[PBEsol] Ca₆Al₃GaAs₈ (P1): formation energy per atom = -0.93 eV atom⁻¹
[r²SCAN] BaCaAg₄Sn₄ (Cmmm): formation energy per atom = -0.36 eV atom⁻¹